Computed values

crystal, case, method, adsorption-induced work function change [eV]
C₂H₂ adsorption complex on clean Cu(111), molecularly adsorbed at 1.14 per nm², r2SCAN+rVV10, -0.50